DFT results

Q: What does r²SCAN+rVV10 give for O-covered Ag(111) at a coverage of 3.5 O atoms/nm², starting from the clean surface (0.86 nm^2 surface supercell) (remark: from a provisional projection)?
A: The mean O-Ag ICOHP (added O bonded to 3 Ag, in an fcc hollow) is -2.01 eV and the mean O-Ag bond order ICOBI (added O bonded to 3 Ag, in an fcc hollow) is 0.30.